Computed values

## aqueous [In(C6H5O2)(H2O)5]²⁺, octahedral, singlet, ligand bound by 1 phenolic O, protonated at phenolic O; ligand, in any protonation state: catecholate
B3LYP-D4/C-PCM with no outer waters results
bond length from In to the ligand's phenolic O: 2.070 Å
shortest In–OH2 bond length: 2.216 Å
length of the longest indium–water bond: 2.241 Å